{"compound": "Ga2BSb3", "space_group": "Cc, #9", "method": "DFT-LDA", "⟨dNN⟩ for Sb [Å]": 2.274}